{"compound": "monoclinic Na2MnVSe4", "space_group": "P2/m", "method": "r2SCAN", "Mn 3d contribution to N(E_F) in states per eV per Mn atom": 0.23, "V 3d contribution to N(E_F) in states per eV per V atom": 1.26, "Se 4p contribution to N(E_F) in states per eV per Se atom": 0.29}
{"compound": "orthorhombic MoFe14Si", "space_group": "Cmmm", "method": "r2SCAN", "Mo 4d contribution to N(E_F) in states per eV per Mo atom": 0.86, "Fe 3d contribution to N(E_F) in states per eV per Fe atom": 0.52, "Si 3p contribution to N(E_F) in states per eV per Si atom": 0.16}
{"compound": "monoclinic Ta2Te3", "space_group": "C2/m", "method": "r²SCAN+rVV10", "Ta 5d contribution to N(E_F) in states per eV per Ta atom": 0.51, "Te 5s contribution to N(E_F) in states per eV per Te atom": 0.007, "Te 5p contribution to N(E_F) in states per eV per Te atom": 0.16}
{"compound": "Ca2PtGa3", "space_group": "P63/mmc", "method": "r2SCAN", "Ca 3d contribution to N(E_F) in states per eV per Ca atom": 0.25, "Pt 5d contribution to N(E_F) in states per eV per Pt atom": 0.21, "Ga 4s contribution to N(E_F) in states per eV per Ga atom": 0.038, "Ga 4p contribution to N(E_F) in states per eV per Ga atom": 0.34}
{"compound": "HfBi", "space_group": "P213", "method": "r2SCAN", "Hf 5d contribution to N(E_F) in states per eV per Hf atom": 0.66, "Bi 6s contribution to N(E_F) in states per eV per Bi atom": 0.016, "Bi 6p contribution to N(E_F) in states per eV per Bi atom": 0.13}
{"compound": "CaYGa", "space_group": "P63/mmc", "method": "r2SCAN", "Ca 3d contribution to N(E_F) in states per eV per Ca atom": 0.10, "Y 4d contribution to N(E_F) in states per eV per Y atom": 0.15, "Ga 4s contribution to N(E_F) in states per eV per Ga atom": 0.002, "Ga 4p contribution to N(E_F) in states per eV per Ga atom": 0.083}
{"compound": "cubic Nb3Co6Si2", "space_group": "Im-3m", "method": "r2SCAN", "Nb 4d contribution to N(E_F) in states per eV per Nb atom": 0.75, "Co 3d contribution to N(E_F) in states per eV per Co atom": 0.89, "Si 3p contribution to N(E_F) in states per eV per Si atom": 0.18}
{"compound": "monoclinic Ti10O13", "space_group": "C2/m", "method": "r²SCAN+U", "Ti 3d contribution to N(E_F) in states per eV per Ti atom": 0.18, "O 2p contribution to N(E_F) in states per eV per O atom": 0.017}
{"compound": "orthorhombic Cs2ScTe3", "space_group": "Cmcm", "method": "r²SCAN+rVV10", "Sc 3d contribution to N(E_F) in states per eV per Sc atom": 0.12, "Te 5s contribution to N(E_F) in states per eV per Te atom": 0.004, "Te 5p contribution to N(E_F) in states per eV per Te atom": 0.13}
{"compound": "orthorhombic CaIrGa2Al2", "space_group": "Pmma", "method": "r2SCAN", "Ca 3d contribution to N(E_F) in states per eV per Ca atom": 0.17, "Ir 5d contribution to N(E_F) in states per eV per Ir atom": 0.19, "Ga 4s contribution to N(E_F) in states per eV per Ga atom": 0.018, "Ga 4p contribution to N(E_F) in states per eV per Ga atom": 0.23, "Al 3p contribution to N(E_F) in states per eV per Al atom": 0.14}
{"compound": "tetragonal Fe4Si", "space_group": "I4/m", "method": "r2SCAN", "Fe 3d contribution to N(E_F) in states per eV per Fe atom": 0.44, "Si 3p contribution to N(E_F) in states per eV per Si atom": 0.26}
{"compound": "hexagonal SrIr3Cu2", "space_group": "P6/mmm", "method": "r2SCAN", "Sr 4d contribution to N(E_F) in states per eV per Sr atom": 0.10, "Ir 5d contribution to N(E_F) in states per eV per Ir atom": 1.04, "Cu 3d contribution to N(E_F) in states per eV per Cu atom": 0.21}
{"compound": "Y2Zn12Ga5", "space_group": "R-3m", "method": "r2SCAN", "Y 4d contribution to N(E_F) in states per eV per Y atom": 0.51, "Zn 3d contribution to N(E_F) in states per eV per Zn atom": 0.009, "Ga 4s contribution to N(E_F) in states per eV per Ga atom": 0.092, "Ga 4p contribution to N(E_F) in states per eV per Ga atom": 0.18}
{"compound": "hexagonal Sc2N", "space_group": "P6_3mc", "method": "r2SCAN", "Sc 3d contribution to N(E_F) in states per eV per Sc atom": 0.50, "N 2p contribution to N(E_F) in states per eV per N atom": 0.021}
{"compound": "cubic Ti3TaN", "space_group": "Pm-3m", "method": "r2SCAN", "Ti 3d contribution to N(E_F) in states per eV per Ti atom": 0.50, "Ta 5d contribution to N(E_F) in states per eV per Ta atom": 0.60, "N 2p contribution to N(E_F) in states per eV per N atom": 0.019}
{"compound": "SrIr4P3", "space_group": "P4/mmm", "method": "r2SCAN", "Sr 4d contribution to N(E_F) in states per eV per Sr atom": 0.16, "Ir 5d contribution to N(E_F) in states per eV per Ir atom": 0.29, "P 3p contribution to N(E_F) in states per eV per P atom": 0.23}